Simulation summary

According to r2SCAN, an In atom (neighbours O at 2.08, 2.14, 2.16, 2.18 and 2.25 Å; nearest metal In at 3.27 Å; 4.51 Å from the defect) at an O vacancy (charge +1; the missing O was bonded to 2 In and 1 Ga; nearest metals In at 1.9 Å, In at 2.1 Å, Ga at 2.3 Å, In at 3.3 Å and In at 3.7 Å) in amorphous In-Ga-Zn oxide (In:Ga:Zn = 3:1:2) (remark: not checked against measurements; a learned potential made the glass; it may ionize in a larger cell; this method's Ga and In couplings were 30 to 70% too small in two measured radicals; the isotropic part lacks core polarization; this form is never the stable one in HSE06) has a ¹¹⁵In isotropic hyperfine coupling constant of 141 MHz, a smallest-magnitude principal value of the ¹¹⁵In hyperfine tensor of 138 MHz, a middle eigenvalue of the In-115 hyperfine matrix (ordered by magnitude) of 139 MHz and a strongest principal hyperfine coupling to the indium-115 nucleus of 146 MHz.
At the LAK on r2SCAN geometries level, an H atom (neighbours Zn at 1.69 Å (which has 3 O), In at 1.87 Å (4 O); nearest O at 2.77 and 2.78 Å) at an O vacancy holding two H (charge +2; as one H on metal and a hydroxyl; the missing O was bonded to 2 In and 2 Zn; nearest metals Zn at 2.0 Å, In at 2.1 Å, In at 2.6 Å, Zn at 3.0 Å and Zn at 3.0 Å) in amorphous In-Zn oxide (In:Zn = 1:2) (remark: such values missed their lab check, which had only other elements; a learned potential made the glass) shows a ²H quadrupole coupling C_Q (eQV_zz/h) of 0.060 MHz and an EFG tensor asymmetry of 0.36.
At the ωB97M-V/SMD//B3LYP-D4 level, the reaction in water of the OH⁻ anion with the silicon nitride model compound Si(NH₂)(OH)₂-NH₂ to break the Si–N bond (with 3 extra explicit water molecules and 1 M etchant, via an associative route) (remark: this method missed its lab check; ωB97M-V's Si-N barriers are far below those from measured etch rates) shows a gas-phase electronic energy component of the Gibbs free energy of activation at 25 °C of -74.3 kJ mol⁻¹, a continuum solvation contribution to the Gibbs energy of activation at 25 °C of 55.5 kJ mol⁻¹, a zero-point component ΔE_ZPE of the Gibbs activation energy at 25 °C of 12.6 kJ mol⁻¹, a ΔH_therm contribution to ΔG‡(25 °C) of -2.8 kJ mol⁻¹ and an activation entropy term −TΔS‡ at 25 °C of 57.1 kJ mol⁻¹.
According to r2SCAN+rVV10, wurtzite GaN alloyed with Zn and Ta at 16.7% and 8.33% of the cation sites, respectively (relaxed lattice parameters and positions (zero stress), one Ga₃₆Zn₈Ta₄N₄₈ SQS, no configurational averaging) has an average QTAIM atomic charge of Ga of 1.66 e, an average QTAIM atomic charge of Zn of 1.12 e, an average QTAIM atomic charge of Ta of 2.50 e and an average QTAIM atomic charge of N of -1.64 e.
At the ωB97M-V//ωB97X-D3(BJ) level, the gas-phase DEA reaction NiBr(NH₂) + e⁻ → Ni(NH₂) + Br⁻ (remark: not checked against measurements) shows a 0 K thermochemical threshold energy of 0.32 eV.
At the HSE06 on r2SCAN geometries level, an O atom (bonded to 1 In and 3 Zn; 3.41 Å from the defect) at an O vacancy holding two H (charge 0; as two H on metals; the missing O was bonded to 3 In and 1 Zn; nearest metals In at 2.0 Å, In at 2.5 Å, Zn at 2.5 Å, In at 2.7 Å and In at 2.8 Å) in amorphous multicomponent oxide with In, Ga and Zn cations in a mole ratio of 5:1:3 (remark: such values missed their lab check; a learned potential made the glass; includes a lasting rearrangement of the glass) shows a ¹⁷O quadrupole coupling constant (C_Q) of 3.14 MHz.
At the LDA level, Al-doped polar orthorhombic ZrO₂ (Pca2₁) with Al on 6.25% of cation sites and charge-compensating vacancies on 1.56% of O sites (epitaxially strained to the (111) plane of the polar phase at +2% biaxial strain, in its own lowest-energy orientation, single Zr₃₀Al₂O₆₃ SQS) (remark: not checked against measurements; the polar phase is strongly distorted; the best-oriented polar phase is strongly distorted) shows an energy difference from the polar Pca2_1 film, E − E_film(Pca2_1) of 0.0 meV per formula unit.
At the r2SCAN+rVV10 level, polar orthorhombic (Pca21) HfO2 (clamped to the polar phase's (111) plane at +2% biaxial strain, in its own lowest orientation) shows a volume/cation of 33.88 Å³ and a mean in-plane stress (tensile positive) of 7.1 GPa.
At the RPBE level, a pseudomorphic Rh film on Pd(110) (remark: the same calculation in r2SCAN+rVV10 missed its lab check on wetting; the program warned about an electronic state; the slab's magnetism may be an artefact) shows a wetting energy per atom for monolayer 1 (relative to unstrained bulk metal, negative if wetting is favorable) of 0.61 eV, a per-atom energy of added monolayer 3 with the unstrained bulk metal as zero of 0.06 eV, a formation energy of the first monolayer per unit area, from the bulk metal and the bare substrate of 0.87 J/m² and an energy released per atom on forming the first monolayer from free gas-phase atoms (positive if exothermic) of 4.38 eV.
According to PBEsol on r2SCAN+rVV10 geometries, a shorted capacitor of polar (Pca21) Hf0.5Zr0.5O2 (111) between Ru(0001) electrodes (6 cation planes thick, ordered alloy, hcp Ru strained to fit the film, abrupt single-domain model, polarization counted from cubic fluorite, polarized from bottom to top, with one O vacancy in the outermost layer at the top interface, one per 45 Å², neutral cell) (remark: not checked against measurements) has an uncorrected vacancy formation energy referenced to O₂ at 0 K of 3.78 eV.
At the rev-vdW-DF2 level, the reaction AlClF* → AlCl* + F* on Al-terminated Al3Ti(110) shows a dTS(Al-F), breaking bond of 2.62 angstrom, a modulus of the imaginary harmonic frequency of the transition structure on a rigid slab of 98 cm⁻¹, a net adsorbate charge at the transition state from Bader analysis of -1.12 e and an E_ZPE(TS) − E_ZPE(IS) of -0.02 eV.
At the PBEsol on r2SCAN+rVV10 geometries level, rutile TiO2 with 1 Ba for Ti and 1 O vacancy in 12 formula units (lowest arrangement found, stress-free, space group P1, the ideal rutile cell's axes a ≤ b) (remark: not checked against measurements; the rutile cell is probably only metastable; the rutile cell is partly reconstructed; the rutile cell can't hold a distortion that may lower it) shows a ⟨Z*aa⟩ of O of -2.70 e, a bb component of the Born effective charge tensor averaged over O sites of -2.76 e and a mean Z*cc(O) of -3.21 e.
According to r2SCAN ΔSCF on HSE06 geometries, an added Cl atom (bonded to 1 Si at 2.06 Å; 0.8 Å into the amorphous SiO2 from the interface) at a Si dangling bond (backed by three Si, a model of the Pb1 centre) with added Cl (charge 0; at the interface) in a stack of SiO₂ layer on the (001) surface of silicon (remark: atoms' shifts narrowly missed their lab check; one small model of the interface) has a Cl 2p3/2 peak position in binding energy (zero at the Si VBM, one-point experimental calibration) of 198.69 eV.
According to optB88-vdW on rev-vdW-DF2 geometries, an ordered monolayer of the phosphonic acid C10H6F17O3P (R-PO(OH)2 → RPO3H* + ½ H2, R = 1H,1H,2H,2H-perfluorodecyl) on unmodified molybdenum (110) (remark: this kind of calculation missed its lab check) has a most stable coverage by energy per molecule (among 2.38, 2.86 and 3.58) of 3.58 molecules/nm².
According to harmonic transition-state theory on rev-vdW-DF2, *CH₂CCHC → *CH₂CCC + *H on the Ni/Si-terminated NiSi(111) facet (remark: this method missed its lab check on barriers) has a lg(k_fwd/s⁻¹) at 200 °C of -1.3, a lg(k_fwd/s⁻¹) at 300 °C of 1.3, a lg(k_fwd/s⁻¹) at 400 °C of 3.1 and a common logarithm of the rate constant of the back reaction in s⁻¹ per site, at 300 °C and unit coverages of -1.2.
According to PBEsol + Landauer transport, the Ta-terminated (111) interface of NaCl-structure TaN with (111)-oriented FCC Cu (layers listed bottom to top, 9:13 commensurate supercell, up to 1.2% strain, close-packed directions misaligned by 14° between successive crystals) (remark: the same calculation in r2SCAN missed its lab check on sharp joins of pure metals; an idealized interface) has a resistance–area product (RA) of 1.35 fΩ m², an average electron reflection probability R from the lower TaN side of 71.8 %, an average electron reflection coefficient, incident from the top Cu of 57.0 % and a Landauer conductance per unit area of 0.4771 ×10¹⁵ S/m².
According to optB88-vdW//rev-vdW-DF2, NH₂ on EtCp-precovered Ru(0001) (1.9 EtCp/nm²) (supercell area of 1.59 nm²) (remark: the same calculation in rev-vdW-DF2 missed its lab check on clean surfaces) has a formation energy relative to NH₃(g) and H₂(g) of -0.53 eV.
At the r2SCAN level, zirconium-doped wurtzite GaN (12.5% of the cation sites) with 4.17% compensating cation vacancies (relaxed lattice parameters and positions (zero stress), one Ga₄₀Zr₆N₄₈ SQS, no configurational averaging) (remark: not checked against measurements) shows a squared thickness-mode coupling factor k_t² of 5.1 %.
According to LAK on r2SCAN geometries, InAs (F-43m) with Be on 3.12% of the In sites (5.6×10²⁰ cm⁻³) (periodic array of neutral dopants, at the undoped r2SCAN+rVV10 lattice, no spin-orbit coupling) (remark: the same calculation in HSE06 missed its lab check) has a Burstein–Moss shift ΔEBM (undoped host, rigid bands, same hole concentration) of 0.353 eV, an optical effective mass m*_opt (undoped host, rigid bands, same hole concentration) of 0.490 m₀ and an unscreened plasma frequency ħω_p (rigid-band model of the undoped host, same hole density) of 1.25 eV.
According to PBEsol on r2SCAN+rVV10 geometries, an unsupported 4-cation-layer Hf₀.₅Zr₀.₅O₂ (110) slab cleaved from the tetragonal P42/nmc phase (indices based on a 3.6 × 3.6 × 5.2 Å unit cell, layered Hf/Zr ordering, 2 adsorbed H₂O per face, 26 Å² surface cell) (remark: not checked against measurements; sensitive to the arrangement of H) has a magnitude of the vacuum-level offset between the two faces of 0.00 eV.
At the HSE06 level, an O atom (bonded to 3 Si at 1.82 to 1.83 Å; 5.0 Å from the defect's centre; 3.3 Å into the amorphous SiO2 from the interface) at an O vacancy (charge +2; 0.5 Å into the monoclinic HfO2 from the interface) in a stack of monoclinic HfO2(001) on amorphous SiO2 (remark: one small model of the interface; atoms move off their sites) shows a q_IAO(O) in the ground state of -0.83 e.
According to CCSD(T)//PBE0-D3(BJ), the gas-phase reaction (CH3)3CNH2 → CH3C(CH3)NH2 + CH3 has a ΔH_rxn at 298 K of 343.9 kJ mol⁻¹.
According to B3LYP-D4/C-PCM, the first transition state in the aqueous cleavage of the Si-Si bond of Si(SiH3)(OH)F-SiH3 (a cluster model of silicon) by HF2⁻ (3 further explicit waters, etchant at 1 mol/L, associative path; at this point: Si-F forms and H transfer) has a length of the Si–Si bond to the leaving group of 2.345 angstrom, an imaginary frequency (absolute value) of 66 cm⁻¹, an incipient Si–F bond length of 2.277 angstrom and an entering group–reaction centre–leaving group angle of 78 deg.
According to PBEsol, lithium incorporated on the silicon sublattice in beta-Si₃N₄ (q = -3) (remark: its small supercell probably lowers the symmetry) has a radial distance R of the 4 nearest N atoms from Li of 1.89 angstrom and a k_stretch(Li–N) for the 4 nearest N atoms of 4.2 eV/Å².